Calculated properties

At the r²SCAN+rVV10 level, the reaction Si-O + H2S → Si-SH + H-O of one molecule with one Si-O bond in organosilicate glass (SiCOH) with one methyl group to three Si (modelled as Si30C10O55H30) (at one 1.62 Å bond picked as typical, with the attacked Si bonded to 4 O, and the leaving O to 2 Si at an angle of 136° to the bond, with the molecule beside it, before it reacts) (remark: the glass is a bond-switching model) shows a distance from the attacked Si to the leaving O of 1.62 Å, a distance from the attacked Si to the molecule's S of 6.13 Å, a distance from the molecule's S to the transferred H of 1.34 Å and a distance from the leaving O to the transferred H of 6.49 Å.

At the r²SCAN+rVV10 level, the reaction Si-O + HCl → Si-Cl + H-O of one molecule with one Si-O bond in normal-density amorphous SiO₂ generated by bond switching (reactant geometry with the molecule by one typical bond, r(Si–O) = 1.62 Å, θ(Si–O–Si) = 127°, CN(attacked Si) = 4 O, CN(leaving O) = 2 Si) (remark: the glass is a bond-switching model) shows a distance from the attacked Si to the leaving O of 1.64 Å, a distance from the attacked Si to the molecule's Cl of 4.09 Å, a distance from the molecule's Cl to the transferred H of 1.30 Å and a distance from the leaving O to the transferred H of 1.75 Å.

At the r²SCAN+rVV10 level, the reaction Si-O + HCl → Si-Cl + H-O of one molecule with one Si-O bond in BPSG with an atomic ratio B:P:Si = 3:2:14 (modeled as Si₂₈B₆P₄O₇₅) (after reaction at a typical 1.61 Å bond between the Si under attack (4 O neighbors) and the leaving O (2 Si neighbors, bond angle 147°)) (remark: the glass is a bond-switching model) shows a distance from the attacked Si to the leaving O of 3.50 Å, a distance from the attacked Si to the molecule's Cl of 2.01 Å, a distance from the molecule's Cl to the transferred H of 3.22 Å and a distance from the leaving O to the transferred H of 0.96 Å.

According to r²SCAN+rVV10, the reaction Si-O + H2 → Si-H + H-O of one molecule with one Si-O bond in amorphous Si₄₄O₆₆ (SiOₓ, x = 1.5) (at one 1.65 Å bond picked for a low product, with the attacked Si bonded to 2 O and 2 Si, and the leaving O to 2 Si at an angle of 153° to the bond, in the product) (remark: the glass is a bond-switching model) has a distance from the attacked Si to the leaving O of 3.02 Å, a distance from the attacked Si to the molecule's attacking H of 1.48 Å, a distance from the molecule's attacking H to the transferred H of 2.95 Å and a distance from the leaving O to the transferred H of 0.97 Å.

At the r²SCAN+rVV10 level, the reaction Si-O + CH3OH → Si-OCH3 + H-O of one molecule with one Si-O bond in OSG network (SiCOH) of composition Si₃₂C₁₆O₄₈H₃₂ whose bridging units are 25% CH₂ (reaction product for one scissile bond of 1.64 Å, chosen for a low-energy TS, Si under attack linked to 3 O and 1 C, leaving-group O linked to 2 Si at 131° to that bond) (remark: the glass is a bond-switching model) shows a distance from the attacked Si to the leaving O of 3.26 Å, a distance from the attacked Si to the molecule's O of 1.66 Å, a distance from the molecule's O to the transferred H of 1.77 Å and a distance from the leaving O to the transferred H of 0.97 Å.

At the r²SCAN+rVV10 level, the reaction Si-O + H2S → Si-SH + H-O of one molecule with one Si-O bond in porous methylated silica glass (SiCOH) containing two CH3 groups per three Si (modeled by Si₂₇C₁₈O₄₅H₅₄) (pre-reaction complex at one 1.61 Å bond chosen for a low-energy transition state, attacked Si bonded to 4 O, leaving O bonded to 2 Si, Si–O–Si angle 146°) (remark: the glass is a bond-switching model) shows a distance from the attacked Si to the leaving O of 1.62 Å, a distance from the attacked Si to the molecule's S of 4.02 Å, a distance from the molecule's S to the transferred H of 1.34 Å and a distance from the leaving O to the transferred H of 2.97 Å.

At the r²SCAN+rVV10 level, the reaction Si-O + H2 → Si-H + H-O of one molecule with one Si-O bond in Zn₂SiO₄ glass (d(Si–O) = 1.61 Å, chosen as typical, attacked SiO_4 site, leaving O coordinated by 1 Si and 2 Zn (118°, 148° to the bond), molecule beside the bond, unreacted) (remark: a learned potential made the glass) shows a distance from the attacked Si to the leaving O of 1.61 Å, a distance from the attacked Si to the molecule's attacking H of 4.54 Å, a distance from the molecule's attacking H to the transferred H of 0.75 Å and a distance from the leaving O to the transferred H of 4.96 Å.

According to r²SCAN+rVV10, the reaction Si-O + CH3OH → Si-OCH3 + H-O of one molecule with one Si-O bond in HfSiO₄ glass (product structure for a typical bond of length 1.63 Å, where the Si under attack has 4 O neighbors and the departing O has 1 Si and 1 Hf, at 137° to the bond) (remark: a learned potential made the glass; other bonds change too; the attacked bond doesn't fully break) has a distance from the attacked Si to the leaving O of 1.76 Å, a distance from the attacked Si to the molecule's O of 1.92 Å, a distance from the molecule's O to the transferred H of 2.80 Å and a distance from the leaving O to the transferred H of 1.01 Å.